crystal & system & method & remark & layer-projected DOS at the Fermi energy, cation layer 1 [per eV per cation] & layer-projected DOS at the Fermi energy, cation layer 2 [per eV per cation] & layer-projected DOS at the Fermi energy, cation layer 3 [per eV per cation] & layer-projected DOS at the Fermi energy, cation layer 4 [per eV per cation] & layer-projected DOS at the Fermi energy, cation layer 5 [per eV per cation] & layer-projected DOS at the Fermi energy, cation layer 6 [per eV per cation] \\
\hline
KNbO3(001) thin-film capacitor (polar tetragonal P4mm phase) with Rh-terminated RhAl(001) electrodes at zero bias (short circuit) & ferroelectric thickness 17 cation layers, NbO2 terminal planes, CsCl-structure RhAl contacts strained to match the film, ideally abrupt interfaces, one domain, first layer next to the electrode that P points away from & r2SCAN+rVV10 & not checked against measurements; the electrode is strained by up to 5.6% & 0.27 & 0.0039 & 0.032 & 0.00056 & 0.019 & 0.00051 \\